r2SCAN+rVV10 predicts that NpSe₂Cl₂ [C2/m] has a formation energy of -1.61 eV/atom.
r2SCAN meta-GGA gives RhAg₂CaF₈ [P2/m] a d ln M/d ln V of 0.15 and a modulus of hydrostatic compression of 27.5 GPa.
r2SCAN meta-GGA predicts that Ga₃Pt₄Y₂ [Cmce] has a partial DOS of Y 4d states at E_F per eV and Y atom of 0.65, a partial DOS of Pt 5d states at E_F per eV and Pt atom of 0.22, a partial DOS of Ga 4s states at E_F per eV and Ga atom of 0.054 and a partial DOS of Ga 4p states at E_F per eV and Ga atom of 0.36.
HSE06 hybrid DFT predicts that Cu₂Ba₃Cs₂Sb₂S₁₀ [C2/m] has a computed band gap of 2.41 eV.
r2SCAN meta-GGA predicts that TiKS₂ [R3m] has a bulk modulus of 58 GPa.
r2SCAN meta-GGA gives Sn₂Ni₄Sc₃Si₂ [Immm] an imaginary part of the interband dielectric function at 3 eV of 13 and an imaginary part of the interband dielectric function at 5 eV of 9.0.
r2SCAN+rVV10 gives Bi₃Ca₄ [I4̄3d] a CIELAB lightness L* of 67, a colour parameter a* of -4, a color parameter b* of -7 and a CIELAB chroma C* of 8.
r2SCAN meta-GGA gives InTi₄C₂S [P6̄m2] (remark: metallic, and in good metals electrons carry most of the heat) an electron thermal conductivity k_e at 300 K (WF law) of 42 W/mK, a B/G of 1.30, a speed of longitudinal sound waves of 7.61 km/s, a transverse wave speed c_T of 4.69 km/s, an average speed of sound of 5.18 km/s, a θ_Debye of 644 K and a lower limit of lattice thermal conductivity of 1.6 W/mK.
r2SCAN meta-GGA gives Cu2TeSe3 [Cc] a B/G of 2.39, a speed of longitudinal sound waves of 3.42 km/s, a transverse wave speed c_T of 1.77 km/s, an average speed of sound of 1.98 km/s, a θ_Debye of 207 K and a lower limit of lattice thermal conductivity of 0.47 W/mK.
r2SCAN meta-GGA gives Hf₃K₂OF₁₂ [R3̄m] a modulus of rigidity (G) of 39.4 GPa, a Young's modulus of elasticity of 98.4 GPa, a Poisson coefficient of 0.25, a theoretical density of 5.87 g/cm^3, a modulus of hydrostatic compression of 57.0 GPa and a universal elastic anisotropy index of 1.2.
r2SCAN+rVV10 gives C10H10Cl4I2N2O2U [C2/m] a N 2p orbital occupancy per atom of 3.4, a nitrogen 2p band centre (filled states only, valence band top at zero) of -6.88 eV, a H 1s orbital occupancy per atom of 0.6, a hydrogen 1s band centre (filled states only, valence band top at zero) of -6.32 eV, a U 6d orbital occupancy per atom of 1.8 and a uranium 6d band centre (filled states only, valence band top at zero) of -2.90 eV.
r2SCAN meta-GGA gives Al₆YLa [R3m] a volume-specific absorption cross-section σ_abs/V of a small sphere in H₂O (400–700 nm) of 11 μm²/μm³ and a volume-specific absorption cross-section σ_abs/V of a small sphere in H₂O (700–1350 nm) of 3.6 μm²/μm³.
r2SCAN meta-GGA predicts that In₉Fe₂Ca [P6/mmm] has a mean Bader effective charge Q_B of Ca of 1.42 e, a mean Bader effective charge Q_B of Fe of -0.19 e and a mean Bader effective charge Q_B of In of -0.12 e.
r2SCAN meta-GGA gives InPt₆As [P4/mmm] (remark: metallic, and in good metals electrons carry most of the heat) a B/G of 5.84, a speed of longitudinal sound waves of 3.88 km/s, a transverse wave speed c_T of 1.45 km/s, an average speed of sound of 1.64 km/s, a θ_Debye of 195 K and a lower limit of lattice thermal conductivity of 0.60 W/mK.
r2SCAN meta-GGA predicts that Au₂Ca₃Ge₄ [C2/m] has a cell volume per atom of 22.8 Å³/atom.
r2SCAN+rVV10 gives TlPuSiS4 [P-1] a computed band gap of 0.78 eV.